First-principles data

According to GGA-PBEsol, CrGaV₂O₈ (space group C2/m) has a formation energy per atom of -2.20 eV per atom.
According to DFT-LDA, Sb4SeTe5 (space group C2/m) has a formation energy per atom of -0.05 eV per atom.
At the PET-MAD-S 1.6 (machine-learned potential) level, Tl2SnZn2Te4 (space group C2/m) shows a formation energy per atom of -0.41 eV per atom.
At the r²SCAN level, YSc₂In₃Te₆ (space group C2/m) shows a formation energy per atom of -1.06 eV per atom.
According to r2SCAN-L, Pb₃Zn₃Se₅Te (space group P3m1) has a formation energy per atom of -0.54 eV per atom.
At the rVV10 level, Sn₂TeS₂ (space group C2/m) shows a formation energy per atom of -0.40 eV per atom.
According to RPA@r2SCAN, WPtAgAl (space group F-43m) has a formation energy per atom of 0.26 eV per atom.
At the optB86b-vdW level, Sr₂Nb₂O₇ (space group C2/m) (remark: doubtful: it includes the strain energy of another functional's geometry) shows a formation energy per atom of -3.10 eV per atom.
At the r2SCAN+SOC level, Li2MgSnSe4 (space group P2/m) (remark: doubtful: it includes the strain energy of another functional's geometry) shows a formation energy per atom of -1.05 eV per atom.
At the PET-MAD-S 1.6 (machine-learned potential) level, KLiGeF6 (space group P312) shows a formation energy per atom of -3.00 eV per atom.
According to r²SCAN, MgVCl₆ (space group R3̄) has a formation energy per atom of -1.59 eV per atom.
According to HSE, Li₂Ga₂SeTe₃ (space group C2) has a formation energy per atom of -0.82 eV per atom.
According to r²SCAN, CaPdCuGe₂ (space group I4̄m2) has a formation energy per atom of -0.56 eV per atom.
At the MACE-MPA-0 (machine-learned potential) level, Zr₂LiS₄ (space group P2/m) shows a formation energy per atom of -1.57 eV per atom.
At the PET-OMat-S (machine-learned potential) level, HfGaAs (space group P4/nmm) shows a formation energy per atom of -0.56 eV per atom.
At the MACE-MPA-0 (machine-learned potential) level, Zn2In3 (space group P-3m1) (remark: doubtful: it relaxed to a cell whose proportions differ from the given one's by over 8%) shows a formation energy per atom of 0.08 eV per atom.
According to rVV10, orthorhombic Sb₂S₃ has a formation energy per atom of -0.40 eV per atom. As measured, it has a formation enthalpy of -158 kJ/mol, or -0.328 eV/atom (orthorhombic).
According to SCAN+rVV10, LaNiCuSi (space group P-6m2) (remark: doubtful: it includes the strain energy of another functional's geometry) has a formation energy per atom of -0.54 eV per atom.
At the r2SCAN+SOC level, MgLuCu₃Ag (space group R3m) shows a formation energy per atom of -0.20 eV per atom.
At the HSE level, Ge₃As₄ (space group P4̄3m) (remark: doubtful: it includes the strain energy of another functional's geometry) shows a formation energy per atom of -0.02 eV per atom.
At the MACE-MPA-0 (machine-learned potential) level, Pb₆CdTe₇ (space group I4/mmm) shows a formation energy per atom of -0.41 eV per atom.
According to r²SCAN, LaLi₅F₈ (space group I4̄m2) has a formation energy per atom of -3.44 eV per atom.
According to r²SCAN, Lu₂TaNbO₈ (space group I4̄) has a formation energy per atom of -3.47 eV per atom.
According to GAM, Ba₄Sn₂SeS₇ (space group P1) has a formation energy per atom of -1.27 eV per atom.